Q: What does r²SCAN+U give for triclinic Sr₂ZrVO₆ (P-1, triclinic)?
A: The largest spin moment within a sphere is 0.77 μB.

Q: What does r2SCAN give for K3PaV2S6 (C2/m)?
A: The net magnetic moment is 0.00 μB/atom.

Q: What does r²SCAN+U give for triclinic In₂CrF₅ (P-1, triclinic)?
A: The electrons per atom (filled shells, F 2p) is 5.6 and the band centre from the valence band top (filled shells, F 2p) is -6.02 eV.

Q: What does r2SCAN give for FeAuSn2 (P-3m1)?
A: The absorption of a small sphere in water (400 to 700 nm) is 13 μm²/μm³ and the absorption of a small sphere in water (700 to 1350 nm) is 3.9 μm²/μm³.

Task: estimate the r2SCAN result for sarcopside-type trimagnesium phosphate.
Answer: electron mass (at 9° from [101]) 0.49 m_e and electron mass (across that direction) 0.47 m_e

Q: What does r2SCAN give for rhombohedral Sc₂Ni₁₇C₃ (R-3m, rhombohedral)?
A: The states at the Fermi level is 0.77 per eV per atom.

Task: estimate the r²SCAN+rVV10 result for Co2PtTe6 (P-31m).
Answer: resistivity times mean free path along worst axis 29.4 ×10⁻¹⁶ Ω m²

Q: What does r2SCAN give for cubic Ra₂ScPuO₆ (Fm-3m, cubic)?
A: The electron density of states mass is 19 m_e, the effective density of conduction states at 300 K is 2.1e+21 per cm³, the distance to the next conduction band of its spin is 0.59 eV, the hole mass is 7.5 m_e, the hole density of states mass is 9.0 m_e and the effective density of valence states at 300 K is 6.8e+20 per cm³.